Formula & Symmetry & Case & Theory & Remark & Equilibrium activation energy of diffusion as an interstitial, from its most stable site (Mo-rich) [eV] & Equilibrium activation energy of diffusion as an interstitial, from its most stable site (N-rich) [eV] \\
\hline
MoN & Pnma & dissolved Sn, rich limits set by the pure elements or spontaneous vacancies, ignoring other compounds & RPBE on r2SCAN geometries & not checked against measurements; the perfect host can distort, which makes this less sure; this route is in doubt & 9.17 & 9.61 \\